Calculated properties

Holes in AsSe2 (space group C2) was studied in r2SCAN + spin-orbit coupling, where its Seebeck coefficient S at T = 900 K and doping concentration 1e+18 cm⁻³ equals 664 μV/K, its Seebeck coefficient S at T = 900 K and doping concentration 1e+19 cm⁻³ equals 474 μV/K, its Seebeck coefficient S at T = 900 K and doping concentration 1e+20 cm⁻³ equals 280 μV/K and its Seebeck coefficient S at T = 900 K and doping concentration 1e+21 cm⁻³ equals 109 μV/K.

P-type conduction in Ca2GaGeN (space group P2_1/m, monoclinic) was studied in r2SCAN + spin-orbit coupling (remark: The undoped crystal's own electrons and holes change the coefficient by 10 μV/K or more up to 10¹⁹ per cm³ at 300 K, up to 10¹⁹ at 600 K and up to 10²⁰ at 900 K, and the second set's often at heavier doping and lower temperature too. Those values hang on the gap, and on giving electrons and holes the same relaxation time. r2SCAN usually makes a gap too narrow. HSE06 gives these bands a gap of 0.42 eV), where its Seebeck coefficient S at T = 900 K and doping concentration 1e+18 cm⁻³ equals 90 μV/K, its Seebeck coefficient S at T = 900 K and doping concentration 1e+19 cm⁻³ equals 100 μV/K and its Seebeck coefficient S at T = 900 K and doping concentration 1e+20 cm⁻³ equals 141 μV/K.

Within r2SCAN + spin-orbit coupling, electrons in the conduction band of MgGa2O4 (space group P4_122, tetragonal) is found to have a Seebeck coefficient S at T = 900 K and doping concentration 1e+18 cm⁻³ of -484 μV/K, a Seebeck coefficient S at T = 900 K and doping concentration 1e+19 cm⁻³ of -289 μV/K and a Seebeck coefficient S at T = 900 K and doping concentration 1e+20 cm⁻³ of -118 μV/K.

Electrons in the conduction band of Nd2Zn6Ge3 (space group P-62m, hexagonal) was studied in r2SCAN + spin-orbit coupling (remark: The undoped crystal's own electrons and holes change the coefficient by 10 μV/K or more up to 10²¹ per cm³ at 300 K, up to 10²¹ at 600 K and up to 10²¹ at 900 K, and the second set's often at heavier doping and lower temperature too. Those values hang on the overlap, and on giving electrons and holes the same relaxation time. r2SCAN can close a real gap), where its Seebeck coefficient S at T = 900 K and doping concentration 1e+18 cm⁻³ equals -9 μV/K, its Seebeck coefficient S at T = 900 K and doping concentration 1e+19 cm⁻³ equals -9 μV/K, its Seebeck coefficient S at T = 900 K and doping concentration 1e+20 cm⁻³ equals -12 μV/K and its Seebeck coefficient S at T = 900 K and doping concentration 1e+21 cm⁻³ equals -28 μV/K.

Electrons in the conduction band of La2WN4 (space group Fddd, orthorhombic) was studied in HSE06 + spin-orbit coupling, where its Seebeck coefficient S at T = 900 K and doping concentration 1e+18 cm⁻³ equals -532 μV/K, its Seebeck coefficient S at T = 900 K and doping concentration 1e+19 cm⁻³ equals -336 μV/K and its Seebeck coefficient S at T = 900 K and doping concentration 1e+20 cm⁻³ equals -155 μV/K.

Within HSE06 + spin-orbit coupling, electrons in the conduction band of Sr3MgPdO6 (space group R-3c, rhombohedral) (remark: The electrons are so heavy that they may hop rather than move in bands, which the calculation assumes) is found to have a Seebeck coefficient S at T = 900 K and doping concentration 1e+18 cm⁻³ of -883 μV/K, a Seebeck coefficient S at T = 900 K and doping concentration 1e+19 cm⁻³ of -685 μV/K, a Seebeck coefficient S at T = 900 K and doping concentration 1e+20 cm⁻³ of -486 μV/K and a Seebeck coefficient S at T = 900 K and doping concentration 1e+21 cm⁻³ of -286 μV/K.

Within HSE06 + spin-orbit coupling, p-type conduction in ordered Hg0.5Zn0.5Se (space group I-42d, tetragonal) is found to have a Seebeck coefficient S at T = 900 K and doping concentration 1e+18 cm⁻³ of 624 μV/K, a Seebeck coefficient S at T = 900 K and doping concentration 1e+19 cm⁻³ of 459 μV/K, a Seebeck coefficient S at T = 900 K and doping concentration 1e+20 cm⁻³ of 269 μV/K and a Seebeck coefficient S at T = 900 K and doping concentration 1e+21 cm⁻³ of 122 μV/K.

P-type conduction in RhAsS (space group Pca2_1, orthorhombic) was studied in r2SCAN + spin-orbit coupling (remark: The undoped crystal's own electrons and holes change the coefficient by 10 μV/K or more up to 10¹⁸ per cm³ at 900 K, and the second set's often at heavier doping and lower temperature too. Those values hang on the gap, and on giving electrons and holes the same relaxation time. r2SCAN usually makes a gap too narrow. HSE06 gives these bands a gap of 1.83 eV), where its Seebeck coefficient S at T = 900 K and doping concentration 1e+18 cm⁻³ equals 751 μV/K, its Seebeck coefficient S at T = 900 K and doping concentration 1e+19 cm⁻³ equals 569 μV/K, its Seebeck coefficient S at T = 900 K and doping concentration 1e+20 cm⁻³ equals 372 μV/K and its Seebeck coefficient S at T = 900 K and doping concentration 1e+21 cm⁻³ equals 186 μV/K.

Within HSE06 + spin-orbit coupling, holes in CsAsF6 (space group R-3) (remark: The holes are so heavy that they may hop rather than move in bands, which the calculation assumes) is found to have a Seebeck coefficient S at T = 900 K and doping concentration 1e+18 cm⁻³ of 940 μV/K, a Seebeck coefficient S at T = 900 K and doping concentration 1e+19 cm⁻³ of 742 μV/K, a Seebeck coefficient S at T = 900 K and doping concentration 1e+20 cm⁻³ of 544 μV/K and a Seebeck coefficient S at T = 900 K and doping concentration 1e+21 cm⁻³ of 345 μV/K.

Electrons in the conduction band of WAl5 (space group P6_322, hexagonal) was studied in r2SCAN + spin-orbit coupling (remark: The undoped crystal's own electrons and holes change the coefficient by 10 μV/K or more up to 10²¹ per cm³ at 300 K, up to 10²¹ at 600 K and up to 10²¹ at 900 K, and the second set's often at heavier doping and lower temperature too. Those values hang on the overlap, and on giving electrons and holes the same relaxation time. HSE06 gives these bands no gap), where its Seebeck coefficient S at T = 900 K and doping concentration 1e+18 cm⁻³ equals -5 μV/K, its Seebeck coefficient S at T = 900 K and doping concentration 1e+19 cm⁻³ equals -5 μV/K, its Seebeck coefficient S at T = 900 K and doping concentration 1e+20 cm⁻³ equals -5 μV/K and its Seebeck coefficient S at T = 900 K and doping concentration 1e+21 cm⁻³ equals -4 μV/K.

Electrons in the conduction band of CuAl3Se5 (space group P1, triclinic) was studied in r2SCAN + spin-orbit coupling, where its Seebeck coefficient S at T = 900 K and doping concentration 1e+18 cm⁻³ equals -572 μV/K, its Seebeck coefficient S at T = 900 K and doping concentration 1e+19 cm⁻³ equals -380 μV/K, its Seebeck coefficient S at T = 900 K and doping concentration 1e+20 cm⁻³ equals -216 μV/K and its Seebeck coefficient S at T = 900 K and doping concentration 1e+21 cm⁻³ equals -79 μV/K.

Within HSE06 + spin-orbit coupling, electrons in the conduction band of Te2O3F2 (space group P-1, triclinic) is found to have a Seebeck coefficient S at T = 900 K and doping concentration 1e+18 cm⁻³ of -724 μV/K, a Seebeck coefficient S at T = 900 K and doping concentration 1e+19 cm⁻³ of -526 μV/K, a Seebeck coefficient S at T = 900 K and doping concentration 1e+20 cm⁻³ of -330 μV/K and a Seebeck coefficient S at T = 900 K and doping concentration 1e+21 cm⁻³ of -145 μV/K.